DFT results

Sc₂O₃ (amorphous), one Ar atom, most favorable site in one cell, center to nearest glass atom 0.81 Å before insertion, shortest contact after insertion 2.64 Å for Ar–O, no thermal motion by r2SCAN+rVV10 (remark: a learned potential made the glass; bonds of the glass change) → largest harmonic wavenumber of the guest species with the host immobilized 260 cm-1, ω_harm of the guest (2nd highest mode, fixed host) 180 cm-1, harmonic wavenumber ν̃ of the 3rd highest guest mode in a rigid glass matrix 160 cm-1
amorphous GeS2, one N2 molecule, at one cell's lowest site, centred 3.32 Å from the nearest atom of the undisturbed glass, closest contact N to S 3.13 Å, at rest by r2SCAN+rVV10 (remark: a learned potential made the glass) → largest harmonic wavenumber of the guest species with the host immobilized 2490 cm-1, ω_harm of the guest (2nd highest mode, fixed host) 130 cm-1, harmonic wavenumber ν̃ of the 3rd highest guest mode in a rigid glass matrix 100 cm-1, 4th largest harmonic wavenumber of the guest species with the host immobilized 80 cm-1, 5th largest harmonic wavenumber of the guest species with the host immobilized 70 cm-1, 6th largest harmonic wavenumber of the guest species with the host immobilized 50 cm-1
TiSi₂O₆ (amorphous), one NH3 molecule, most favorable site in one cell, center to nearest glass atom 2.42 Å before insertion, shortest contact after insertion 2.17 Å for H–O, no thermal motion by r2SCAN+rVV10 (remark: a learned potential made the glass; bonds of the glass change) → 7th largest harmonic wavenumber of the guest species with the host immobilized 660 cm-1, 8th largest harmonic wavenumber of the guest species with the host immobilized 610 cm-1, 9th largest harmonic wavenumber of the guest species with the host immobilized 350 cm-1, 10th largest harmonic wavenumber of the guest species with the host immobilized 210 cm-1, 11th largest harmonic wavenumber of the guest species with the host immobilized 150 cm-1, 12th largest harmonic wavenumber of the guest species with the host immobilized 140 cm-1
amorphous Si₄₄O₆₆ (SiOₓ, x = 1.5), one He atom, most favorable site in one cell, center to nearest glass atom 3.02 Å before insertion, shortest contact after insertion 3.03 Å for He–O, no thermal motion by r2SCAN+rVV10 (remark: the glass is a bond-switching model) → largest harmonic wavenumber of the guest species with the host immobilized 140 cm-1, ω_harm of the guest (2nd highest mode, fixed host) 100 cm-1, harmonic wavenumber ν̃ of the 3rd highest guest mode in a rigid glass matrix 80 cm-1
Na₂Si₂O₅ (amorphous), one H2O molecule, at one cell's bottleneck, in a ring of 4 Na, 2 Si and 6 O atoms, centred 1.94 Å from the nearest atom of the undisturbed glass, closest contact H to O 1.48 Å, at the transition state by r2SCAN+rVV10 (remark: a learned potential made the glass; bonds of the glass change; for the intact gas, which may also react with the glass; one of the path's saddles is unconfirmed, so the barrier may be too low; a lower path may be missing) → 7th largest harmonic wavenumber of the guest species with the host immobilized 380 cm-1, 8th largest harmonic wavenumber of the guest species with the host immobilized 340 cm-1
MgSiO₃ (amorphous), one Ne atom, at one cell's bottleneck, in a ring of 4 Mg, 1 Si and 5 O atoms, centred 2.02 Å from the nearest atom of the undisturbed glass, closest contact Ne to Mg 2.27 Å, at the transition state by r2SCAN+rVV10 (remark: a learned potential made the glass; bonds of the glass change; counted from a lower form of the glass) → largest harmonic wavenumber of the guest species with the host immobilized 300 cm-1, ω_harm of the guest (2nd highest mode, fixed host) 270 cm-1